First-principles data

## olivine Co2SiO4
BEEF-vdW results
net magnetization: 0.2 μB/atom

## Fe2B2O5 (P-1)
optB86b-vdW results
remark: in its own antiferromagnetic order
net magnetization: 0.0 μB/atom

## CaTi2O4-type MgCr2O4
vdW-DF3-opt2 results
remark: in its own antiferromagnetic order
net magnetization: 0.0 μB/atom

## C15 LaRh2 (Fd-3m)
rev-vdW-DF2 results
net magnetization: 0.0 μB/atom

## CrP4 (C2/c)
r2SCAN+D4 results
remark: in its own antiferromagnetic order
net magnetization: 0.0 μB/atom

## layered perovskite Sr2RuO4 (I4/mmm)
r2SCAN results
net magnetization: 0.3 μB/atom

## rock-salt CrN (Fm-3m)
BEEF-vdW results
remark: in its own antiferromagnetic order
net magnetization: 0.0 μB/atom

## Y5Sn3 (P63/mcm)
rev-vdW-DF2 results
net magnetization: 0.0 μB/atom

## α-Sc
vdW-DF-cx results
net magnetization: 0.0 μB/atom

## Th7Rh3 (P63mc)
vdW-DF2 results
net magnetization: 0.0 μB/atom

## Sc2Co (I4/mcm)
vdW-DF-cx results
net magnetization: 0.0 μB/atom

## NiSO4·H2O (C2/c)
B3LYP results
remark: in its own antiferromagnetic order
net magnetization: 0.0 μB/atom